DFT results

With r²SCAN, we obtain for CN2O2Sc6 (space group No. 12) a formation energy of -2.20 eV atom⁻¹.

Calculations on CuIn3La3Pd2 (space group No. 189) with r²SCAN yield a formation energy of -0.77 eV atom⁻¹.